[HSE06 hybrid DFT] rhombohedral perovskite AlBiO3, under uniaxial strain of -2.4% in the [11-20] direction: volume = 11.0 Å³ per atom
[vdW-DF] PdCs2Te2 (Immm) (remark: doubtful: it includes the strain energy of another functional's geometry): formation energy = -0.93 eV per atom
[LDA (VWN)] BiCaBaBr (R-3m), uniaxial [1-100] strain of -4.5%, laterally clamped (remark: doubtful): electron effective mass = 0.65 electron masses
[PET-OMAD-S (machine-learned potential)] Nb5Se4 (I4/m), uniaxial [100] strain of +1.5%, laterally clamped: energy relative to the unstrained cell = 2.162 meV/atom, uniaxial stress, positive in tension = 2.488 GPa
[r2SCAN meta-GGA] Fe5Co3PtNi (P4mm) (remark: doubtful: it includes the strain energy of another functional's geometry): formation energy = -0.14 eV per atom
[HSE06+D3] C16H10ZnN4O2 (P-1), under 6 GPa: calculated smallest direct gap = 3.117 eV
[HSE06 hybrid DFT] SnCa2Ba (Cmcm), -0.8% (001) biaxial strain: density of states within about 0.2 eV of the Fermi level = 0.217 states/eV per atom, energy relative to the unstrained cell = 0.697 meV/atom, mean in-plane stress, positive in tension = -0.349 GPa
[PET-OMat-S (machine-learned potential)] Pb5STe4 (R-3m): volume = 33.6 Å³ per atom
[GGA-PBEsol] Sn2Co3Cr2 (R3m), +2% (0001) biaxial strain: lattice constant a = 4.209 Å, lattice constant c = 19.58 Å, density = 8.593 g/cm³, mean distance to the nearest neighbour = 2.457 Å, shortest distance from Cr to its first shell of neighbours = 2.382 Å, longest distance from Cr to its first shell of neighbours = 2.861 Å
[PET-OMat-S (machine-learned potential)] GaRhGd (C2/m): shear modulus (Hill average) = 27.84 GPa, Young's modulus (Hill average) = 73.60 GPa, energy relative to the P-62m structure = 78.28 meV/atom, Poisson's ratio (Hill average) = 0.322, longitudinal speed of sound in a polycrystal = 3.474 km/s, transverse speed of sound in a polycrystal = 1.780 km/s
[RS-DDH] La2Zr2O7 (lanthanum zirconate) (Fd-3m), +1.2% (111) biaxial strain: calculated band gap = 6.18 eV
[DFT-LDA] MgHgZn2TeSe3 (Cc) (remark: doubtful: it includes the strain energy of another functional's geometry): formation energy = -0.60 eV per atom
[N12] arsenopyrite-type rhodium diantimonide, uniaxial [100] strain of +2.4%, laterally clamped: energy relative to the unstrained cell = 7.011 meV/atom, uniaxial stress, positive in tension = 4.506 GPa
[r2SCAN+rVV10] SnZrPb2O6 (Pmm2) (remark: doubtful: it includes the strain energy of another functional's geometry): formation energy = -2.21 eV per atom
[PBEsol+D3] C11H6ClO3P (P-1), at 3 GPa: calculated band gap = 2.26 eV
[r2SCAN+rVV10] GaAlPt2NiTi (Pmm2), Pmm2 atomic arrangement with 100% mixed pairs (remark: doubtful: it includes the strain energy of another functional's geometry): formation energy = -0.71 eV per atom
[HSE06 hybrid DFT] VNb10 (C2/m) (remark: doubtful: the cells may differ in a second way, such as a distortion that only some of them made, so their differences needn't come from the stated change): density of states within about 0.4 eV of the Fermi level = 1.051 states/eV per atom
[HSE06+D3] In4Se5S3 (Cm), Cm atomic arrangement with 52% mixed pairs: calculated smallest direct gap = 1.033 eV, energy relative to the Cm order with 44% unlike pairs = -3.702 meV/atom
[bond-order (force field)] CdZnTe2 (Aem2): energy relative to the I-42d order = 3.248 meV/atom
[DFT-LDA] GaInAsSb (P4/mmm), under 1.5 GPa: density of states within about 0.2 eV of the Fermi level = 0.515 states/eV per atom, mean Fermi velocity = 8.692 10⁵ m/s
[GGA-PBEsol] Li2SnF6 (lithium hexafluorostannate) (P321), +1% (10-10) biaxial strain: energy relative to the unstrained cell = 0.457 meV/atom, mean in-plane stress, positive in tension = 0.622 GPa
[GGA-PBEsol] Sn3Y (Pm-3m), using the USn3 cell parameters: bulk modulus = 87 GPa
[HSE06 hybrid DFT] RuTiBa4O8 (Cmmm), uniaxial [010] strain of -1.5%, laterally clamped: mean distance to the nearest neighbour = 2.170 Å, shortest distance from Ba to its first shell of neighbours = 2.679 Å, longest distance from Ba to its first shell of neighbours = 2.849 Å
[r2SCAN meta-GGA] Pd8TeS (P-4), +3% shear strain between [110] and [001]: mean distance to the nearest neighbour = 2.428 Å, shortest distance from Pd to its first shell of neighbours = 2.380 Å, longest distance from Pd to its first shell of neighbours = 2.572 Å
[PET-OMat-S (machine-learned potential)] Ni7Cu2 (P-31m): shear modulus (Hill average) = 83.36 GPa, Young's modulus (Hill average) = 218.6 GPa, elastic constant C11 = 331.7 GPa, elastic constant C12 = 135.4 GPa, elastic constant C13 = 112.0 GPa, elastic constant C33 = 350.9 GPa
[GGA-PBEsol] Cu2LuLaO5 (Cm): volume = 12.7 Å³ per atom
[GGA-PBEsol] HfPd5 (Cmmm): density of states within about 0.2 eV of the Fermi level = 0.443 states/eV per atom
[MACE-MPA-0 (machine-learned potential)] PtBa4SeI2 (P2/m): bulk modulus = 19 GPa
[PET-OMat-S (machine-learned potential)] Al2Pt3Mg3 (Immm): lowest optical phonon at the zone centre (negative if imaginary) = 76.17 cm⁻¹
[optB86b-vdW] In2Mg (I4/mmm): calculated band gap = 0.00 eV
[r2SCAN meta-GGA] ZrSc2Cd (P4/mmm): volume = 22.9 Å³ per atom
[TPSS] Y3Pt2Ag3 (P-62m) (remark: doubtful: it includes the strain energy of another functional's geometry): formation energy = -0.70 eV per atom